- B2 Ca1 O6 Sn1 in R-3, No. 148, lanthanum replacing calcium, defect formation energy minimized over growth conditions: r²SCAN with HSE06 band edges charge-state +1 formation energy (E_F at the VB maximum) -3.16 eV, charge-state -1 formation energy (E_F at the VB maximum) 6.52 eV
- Al1 As3 In2 in I-4m2, No. 119, arsenic self-interstitial: r²SCAN+rVV10 with HSE06 band edges 0–0 transition energy for electron capture starting from charge state +1 0.67 eV, lattice relaxation energy for electron capture by the +1 charge state 1.25 eV, avg. phonon energy (e⁻ capture at q = +1) 9 meV, lower limit on the Huang–Rhys factor for electron capture by a center of charge +1 135.6, classical barrier for nonradiative electron capture in the +1 charge state 0.07 eV
- Cd3 Mg1 Se4 (210) in P-43m, No. 215, a half layer of Cd termination above a half layer of Se, Mg (out of MgCd) and 2 Se, from the bulk band edges: DFT-HSE06 valence band maximum below the vacuum level 6.1 eV
- H1 Li1 in Fm-3m, No. 225, hydrogen-site vacancy, defect formation energy minimized over growth conditions: r²SCAN with HSE06 band edges ΔH_f (E_F = E_VBM + E_g/2) -0.22 eV